First-principles data

When Ta(NtBu)(NEt2)3 adsorbed on bare Ir(111) (coverage 0.63 per nm², intact) is calculated with r2SCAN+rVV10, the shortest bond from adsorbate Ta to surface Ir is 2.54 Å, the shortest bond from adsorbate N to surface Ir is 2.17 Å, the largest change in Ta-N bond length on adsorption is 0.326 Å, the largest change in C-N bond length on adsorption is 0.067 Å and the largest change in C-H bond length on adsorption is 0.018 Å.